According to r²SCAN+rVV10, O-deficient orthorhombic Pca2_1 ZrO2 with uncompensated vacancies on 3.12% of the O sites ((111)-oriented layer strained +2% along both in-plane axes, Zr32O62 cell) has a Born effective charge Z* of Zr (average) of 5.29 e and a Born effective charge Z* of O (average) of -2.73 e. According to r²SCAN+rVV10, polar orthorhombic (Pca21) ZrO2 ((101) film at +1% biaxial strain) has a Born effective charge Z* of Zr (average) of 5.38 e and a Born effective charge Z* of O (average) of -2.69 e. At the r²SCAN+rVV10 level, Zr-doped monoclinic HfO2 (P21/c) with 25% of cation sites substituted (zero pressure, one Hf24Zr8O64 SQS) shows a Born effective charge Z* of Zr (average) of 5.23 e, a Born effective charge Z* of Hf (average) of 5.16 e and a Born effective charge Z* of O (average) of -2.59 e. According to r²SCAN+rVV10, polar orthorhombic ZrO2 (Pca2₁) with N on 6.25% of anion sites, charge-compensated by vacancies on 3.12% of O sites (fully relaxed Zr32O58N4 supercell) (remark: the polar phase is strongly distorted; a more distorted form of the stress-free polar phase is lower) has a Born effective charge Z* of Zr (average) of 5.32 e, a Born effective charge Z* of N (average) of -3.28 e and a Born effective charge Z* of O (average) of -2.71 e. According to r²SCAN+rVV10, tetragonal (P42/nmc) HfO2 with Zr on 50% of the cation sites, with the dopants filling adjacent cation planes in turn, normal to the polar phase's a axis (stress-free, Hf16Zr16O64 cell) has a Born effective charge Z* of Zr (average) of 5.40 e, a Born effective charge Z* of Hf (average) of 5.32 e and a Born effective charge Z* of O (average) of -2.68 e.